formula, symmetry, system, theory, remark, result
Mg2CdN2, I4/mmm, "(110) surface, 8.8 Å film", GGA-PBEsol, -, EA 3.78 eV
K2ScInO4, P2/m, -, GGA-PBEsol, -, atomic volume 14.0 Å³/atom
Sc2Pd2Pb intermetallic, P4/mbm, "In-for-Pb substitution, 1 out of 6", r²SCAN, -, density of states within about 0.4 eV of the Fermi energy 0.527 states/eV per atom
Sb3Se8V, R-3m, "2D sheet, number of layers: 1", r²SCAN, -, magnetic moment per atom 0.16 Bohr magnetons per atom
Hf4MnFe3 intermetallic, P4/mmm, "neutral antisite Hf on the Mn sublattice, 32-site supercell", GGA-PBEsol, -, mean radial shift ⟨Δr⟩ of the defect's first neighbours (negative if inward) 0.096 Å; largest displacement magnitude among host-lattice atoms 0.097 Å
YSc5P6 (yttrium scandium phosphide), C2/m, "(010)-oriented surface, film thickness 5.6 Å", HSE, doubtful, EA 4.26 eV
Ge3N8Si3, P-6, "neutral interstitial Si, 28-site supercell", GW (G0W0@r²SCAN), -, calculated widest gap in the density of states around E_F 2.866 eV; calculated E_LUMO − E_HOMO 1.466 eV
Ta4Mo, -, "(100) film, about 11 Å thick ({210} on the underlying cubic axes), with Ni for the outermost Ta", vdW-DF2, -, density of states within about 0.2 eV of the Fermi energy 1.046 states/eV per atom
Cd2S3TeZn2, Cm, -, GGA-PBEsol, -, E_f -0.57 eV/atom
CrSeI, Pmmn, "sheet, 2 layers", r²SCAN, -, magnetic moment per atom 1.00 Bohr magnetons per atom
AgAl intermetallic, P4/nmm, "(100)-oriented surface, film thickness 5.7 Å", r²SCAN+D3(BJ)+SOC, doubtful: it includes the strain energy of another functional's geometry, surface energy per unit area 1.32 J m-2
CsRbTlBi intermetallic, Imm2, "(010)-oriented surface, film thickness 12.5 Å", r²SCAN+SOC, doubtful: it includes the strain energy of another functional's geometry, surface energy per unit area 0.22 J m-2
MgZnAl4O8 (magnesium zinc aluminum oxide), Amm2, -, GGA-PBEsol, -, static relative permittivity 14.9
Ba3Ca intermetallic, P-6m2, "(11-20)-oriented surface, film thickness 4.2 Å", WC, doubtful: a label or description may not fit the structure that was computed, E_vac − E_F 2.32 eV
BeHfSi (beryllium hafnium silicide), P6_3/mmc, "(11-20)-oriented surface, film thickness 3.7 Å", r²SCAN, -, mean nearest-neighbour distance 2.375 Å; height difference between the highest and lowest nuclei in the film 2.102 Å; minimum distance between any two atoms 2.253 Å
Al2AsSb, Cm, "Te-for-Sb substitution (site 2 of 3), 1 out of 8", optB88-vdW, doubtful, density of states within about 0.4 eV of the Fermi energy 0.281 states/eV per atom
TaCoNi intermetallic, I4mm, "(100)-oriented surface, film thickness 4.7 Å", LDA, doubtful: it includes the strain energy of another functional's geometry, surface energy per unit area 3.55 J m-2
In5SSe2Te2, R3m, -, r²SCAN, -, K_0 38 GPa
Zr2ZnAl intermetallic, Amm2, -, MACE-MPA-0 (machine-learned potential), -, atomic volume 19.1 Å³/atom
Hf2GaN, P63/mmc, -, PET-MAD-S 1.6 (machine-learned potential), -, K_0 152 GPa
Al3As6Ga2In3P2, Cm, -, TASK, -, calculated E_gap 1.54 eV
CdCu2Mg2PtY3, Amm2, -, PET-OMat-S (machine-learned potential), -, E_f -0.47 eV/atom
ClCuSe2, P2_1/c, -, r²SCAN+D3(BJ)-ATM, -, electron band mass 0.83 m_e
Hf2ZrFe6Al3 intermetallic, Immm, -, GGA-PBEsol, -, average distance between Zr and its 8 nearest neighbours 2.582 Å